Calculations on the reaction SiH2OC(CH3)(CHC(CH3)(O))* → SiHOC(CH3)(CHC(CH3)(O))* + H* on Ru/Si-terminated CsCl-type RuSi(110) with RPBE//rev-vdW-DF2 (remark: not checked against measurements) yield a ΔE of reaction with adsorbates at infinite separation of 0.20 eV.
With r²SCAN+rVV10 on rescaled rev-vdW-DF2 geometries, we obtain for Ga_Si in IrSi(011) (Si-terminated, top-plane site) (axes b < a < c) (remark: the same calculation in rev-vdW-DF2 missed its lab check on pure metals) a substitution energy of Ga for Si (Ga referenced to gas-phase GaH3 minus 3/2 H2, Si to solid Si) of -1.27 eV and an E_segr from a like site at 4.5 Å depth to this site (negative if exothermic) of -0.67 eV.
Calculations on gaseous Htfac⁻ (doublet, anion of: trifluoroacetylacetone (enol)) with ωB97X-D3(BJ) yield a Hirshfeld charge of the CH3 group of -0.05 e, a Hirshfeld charge on the O atom not bonded to H of -0.37 e, a minimum stockholder (Hirshfeld) spin population at an individual F atom of 0.01, a maximum Hirshfeld atomic spin population for F of 0.03, a lowest Hirshfeld spin population on one C atom that bears no H of 0.07 and a highest Hirshfeld spin population on one C atom that bears no H of 0.35.
With r²SCAN+rVV10, we obtain for the etch step *In + *OH + HF(g) + HF(g) → *In-F + HF(g) + H2O(g) (HF turning OH into H2O, with a second HF as the proton's relay, with its F going to In) on OH-covered amorphous InGaZnO4 (6.9 nm⁻²) (1.16 nm² cell) (remark: one patch of a glass that a learned potential made; the surface is metastable, as it has a lower form) a zero-point-energy correction to the reactant co-adsorption energy before reaction of 0.18 eV and a ZPVE correction to ΔE_rxn (separated products relative to separated reactants) of 0.00 eV.
Calculations on NMe3 adsorbed on hydroxylated monoclinic ZrO2(-111), with 4.5 bridging OH per nm² (coverage 0.75 per nm², intact) with HSE06-D3//r²SCAN+rVV10 (remark: not checked against measurements) yield an E_ads (negative for stable adsorption) of -1.20 eV.
Calculations on InGaZnO4 (R3m) containing 3.1×10²¹ cm⁻³ of F_O defects (6.25% of O sites) (crystal with Ga and Zn in separate layers, periodic array of neutral dopants, site beside 1 Ga and 3 Zn, at the undoped r2SCAN lattice, site symmetry 3m, no spin-orbit coupling) with LAK on r²SCAN geometries (remark: not checked against measurements; another form is close in energy, and other methods may prefer it) yield a doping-induced valence band edge shift (aligned at the host cores) of -0.278 eV, a spectral weight retained by the valence band edge of 71 %, a percentage contribution of fluorine to the valence band maximum (VBM) of 0.9 %, a host-core-aligned shift of the conduction band minimum (CBM) with doping of -0.176 eV, a Bloch spectral weight of the CB edge of 98 % and a fluorine character of the conduction band edge of 0.9 %.
Calculations on Ru(10-11) with adsorbed CHCO with rev-vdW-DF2 yield a shortest adsorbate-to-substrate C–Ru bond distance of 2.04 Å, a shortest adsorbate-to-substrate O–Ru bond distance of 2.17 Å, an adsorbate C–H bond length of 1.10 Å, a r(C–C) within the adsorbate of 1.40 Å and an adsorbate C–O bond length of 1.34 Å.
Calculations on the reaction SiH3* → SiH2* + H* (decomposition of an adsorbed fragment; the group's H moves to a surface Si atom that is three or more bonds from its site, and its Si atom bonds to a surface Si atom that is two bonds from its site) at the two atoms of one dimer (Si-SiH3 and Si-H) on otherwise bare Si(001)-(2×1) strained +1.5% in plane (2.44 nm² cell) with RPBE//r²SCAN+rVV10 (remark: r2SCAN+rVV10 missed its lab check on barriers; a bare dimer is flat rather than buckled in some state; a lower path may exist; a spin crossing wasn't calculated; on this stretched face a flat dimer may be lower) yield an E_act of 1.12 eV and a barrier for the reverse reaction of 1.41 eV.
With PBEsol + transition-state theory with r²SCAN vibrations, we obtain for a surface Sc vacancy on L1_2-Al3Sc(211) with Al/Sc termination (ideal cut, lowest-energy termination) (remark: the same calculation in r2SCAN missed its lab check on pure metals' adatoms) a log10 D_defect (cm²/s) at 300 °C, ∥ [01-1] of -17.8, a log10 surface mass diffusivity δD [cm³/s], stoichiometric crystal, [01-1] direction, 100 °C of -42.6, a log10 surface mass diffusivity δD [cm³/s], stoichiometric crystal, [01-1] direction, 300 °C of -30.4 and a log10 surface mass diffusivity δD [cm³/s], stoichiometric crystal, [01-1] direction, 400 °C of -27.0.
Calculations on B_{O} in α-aluminum oxide with HSE06 yield a distance between B and its nearest neighbor O in the +1 charge state of 1.61 Å, a B off-site displacement, q = +1 of 1.04 Å, a distance between B and its nearest neighbor Al in the 0 charge state of 1.98 Å, a B off-site displacement, q = 0 of 0.16 Å, a distance between B and its nearest neighbor Al in the -1 charge state of 1.95 Å and a B off-site displacement, q = -1 of 0.07 Å.
With r²SCAN+rVV10, we obtain for the P21/c monoclinic phase of Hf0.5Zr0.5O2 with Gd dopants at 6.25% of cation sites and charge-neutralizing O vacancies at 1.56% of sites (clamped to the polar phase's (001) plane at -2% biaxial strain, in its own lowest orientation, one quasi-random Hf15Zr15Gd2O63 cell) a volume per cation of 34.17 Å^3 and a mean biaxial stress (tension positive) of -9.8 GPa.
Calculations on an O atom (neighbours Ga at 1.84 Å (which has 4 O), Zn at 1.84 Å (3 O), Zn at 1.90 Å (4 O); 3.41 Å from the defect) at an O vacancy holding one H (charge +1; as H on metal; the missing O was bonded to 4 Zn; nearest metals Zn at 1.7 Å, Zn at 2.1 Å, Zn at 2.8 Å, Zn at 3.2 Å and Zn at 3.6 Å) in amorphous ternary oxide containing gallium and zinc in a mole ratio of 1 to 5 with LAK on r²SCAN geometries (remark: such values missed their lab check; a learned potential made the glass; includes a lasting rearrangement of the glass) yield a nuclear quadrupole coupling constant C_Q of ¹⁷O of 5.75 MHz and an asymmetry parameter of the nuclear quadrupole interaction of 0.18.
With HSE06 (partly with r²SCAN force constants) + T-matrix and Boltzmann transport, we obtain for Sb_{Al} in AlN (aluminum nitride) (neutral, 1e20 defects/cm³, averaged over directions) (remark: the same calculation in r2SCAN missed its lab check) a phonon thermal conductivity degradation (T = 300 K) of 70 % and an increase in inverse thermal conductivity at room temperature of 6.9 m K/kW.
With transition-state theory on optB88-vdW//r²SCAN+rVV10 (no better than guessing on published processes), we obtain for the initial uptake of RuO4 after the inhibitor methanethiol (100 Pa; a full layer wherever it stays) on bare Cu(111) versus methylated amorphous SiO2 (SiOCH model) with 2.8 Si-CH3 per nm² and 1.4 OH per nm² (precursor at 10 Pa) (remark: r2SCAN+rVV10 missed its lab check on sticking probabilities; first steps on ideal surfaces, not a film's selectivity; one patch of a glass that a learned potential made; the slab may have a lower form; this approach missed its lab check on selectivity) a log10[uptake rate on Cu(111) / uptake rate on SiOCH] at 150 °C of 11.6.
With DLPNO-CCSD(T)/CBS//B3LYP-D4 plus ωB97M-V/SMD solvation, we obtain for the aqueous cleavage of the Si-Ge bond of SiH2(GeH3)-GeH3 (a cluster model of SiGe) by HF (3 further explicit waters, etchant at 1 mol/L, associative path) (remark: this method missed its lab check; ωB97M-V's barriers for Ge and SiGe are far above those from measured etch rates) a Gibbs free energy barrier at 25 °C (largest rise from the reactants or any preceding minimum) of 104.1 kJ mol⁻¹ and a log10 of the Eyring rate constant per bond (s⁻¹) at 25 °C and 1 M etchant of -5.4.
With transition-state theory on ωB97M-V//r²SCAN+rVV10 with a CCSD(T) cluster correction, we obtain for the reaction SiH2(g) + CH3* → CH2(SiH3)* (insertion in a surface bond) at a surface Si atom at a step's edge on otherwise hydrogen-terminated 4H-SiC(000-1) surface with steps one bilayer high (a neighbouring Si bears H, 2.62 nm² cell) (remark: not checked against measurements; a structure isn't fully relaxed) a log10(rate/s⁻¹) per free site from the gas at 1 Torr, 1100 °C of -0.2, a log10(rate/s⁻¹) per free site from the gas at 1 Torr, 1350 °C of 0.3 and a log10(rate/s⁻¹) per free site from the gas at 1 Torr, 1600 °C of 0.7.
With harmonic transition-state theory on RPBE//rev-vdW-DF2, we obtain for Rh(C2H5)(CO)2* dissociation to Rh(C2H4)(CO)2* + H* at the (111) surface of rhodium (remark: further bonds break past the saddle) a 200 °C forward rate constant, log10(k/s⁻¹) of 11.2, a 300 °C forward rate constant, log10(k/s⁻¹) of 11.7, a 400 °C forward rate constant, log10(k/s⁻¹) of 12.0 and a log10 of the reverse rate constant in s⁻¹ at 300 °C, per site at unit coverages of 7.7.
Calculations on the model's 41 O atoms bonded to three Zr in the monoclinic ZrO2 in a stack of monoclinic-phase (001) ZrO2 on top of a-SiO2 with PBEsol on HSE06 geometries (remark: atoms' shifts narrowly missed their lab check; one small model of the interface) yield a mean initial-state O 1s binding-energy shift (relative to the mean line inside the monoclinic ZrO2) of -0.16 eV, a lowest initial-state O 1s binding-energy shift (relative to the mean line inside the monoclinic ZrO2) of -0.33 eV and a highest initial-state O 1s binding-energy shift (relative to the mean line inside the monoclinic ZrO2) of 0.06 eV.
With optB88-vdW//rev-vdW-DF2, we obtain for atomic nitrogen adsorbed as a layer on Al/Ir-terminated IrAl(110) (1.02 nm² cell) (remark: not checked against measurements; the surface itself rearranges; at best metastable in rev-vdW-DF2) a mean formation energy per adsorbate at 13.7 per nm², against N2(g) of 0.54 eV.
With r²SCAN-D4/SMD//B3LYP-D4, we obtain for the forward reaction of the aqueous equilibrium HF + [BF2(OH)2]⁻ ⇌ H2O + [BF3(OH)]⁻ (undissociated molecules at 1 mol/L in pure water, no explicit solvent) (remark: ωB97M-V favors borates' fluorination far too much, to judge by measurements; the continuum hydrates HF too weakly) a Gibbs free energy of reaction at 25 °C of -53.7 kJ mol⁻¹.
Calculations on interstitial Si in RhSi in Pnma with PBEsol + transition-state theory with r²SCAN vibrations (remark: the same calculation in r2SCAN missed its lab check on diffusion in compounds; a lower path may exist) yield a log10(D_defect,a / cm² s⁻¹) at 300 °C of -15.1.
Calculations on 1/3[-12-10](10-10) slip in CdS (cadmium sulphide) in P63mc, No. 186 (between atomic planes 2.42 Å apart, under 3% tensile strain along the plane's normal, counting the work against that constant stress) with LDA on r²SCAN geometries (remark: not checked against measurements) yield an unstable stacking fault energy γ_usf with relaxation only normal to the slip plane of 597 mJ/m².
With ωB97X-D3(BJ), we obtain for the gas-phase reaction MoOCl4 + Si(OH)2(OSiH3)2 → MoO(OSi(OH)(OSiH3)2)Cl3 + HCl (second reactant: a molecular model of a geminal silanol; surface modeled: silica) (remark: the new group bends back onto the metal, which a surface may not allow) a length of the newly formed Mo–O bond in the first product of 1.85 Å, a Mayer bond order of the new Mo-O bond in the first product of 1.05 and a q_Mo (Hirshfeld, product 1) of 0.88 e.
With r2SCAN, we obtain for a Zn atom (bonded to 3 O and 1 H; to 4 O without the defect; 1.73 Å from the defect) at an O vacancy holding one H (charge +1; as H on metal; the missing O was bonded to 1 Ga and 2 Zn; nearest metals Ga at 1.7 Å, Zn at 1.9 Å, Zn at 2.9 Å, Ga at 3.4 Å and Zn at 3.4 Å) in amorphous In-Ga-Zn oxide (In:Ga:Zn = 1:1:4) (remark: not checked against measurements; a learned potential made the glass; without the cell's charged background, about 0.2 eV higher per unit of positive charge; with the core hole its sign may differ) an initial-state ΔBE(Zn 1s) vs. the Zn mean in the defect-free film of 0.81 eV and an initial-state Zn 1s core-level binding energy shift relative to the same atom in the defect-free structure of 0.99 eV.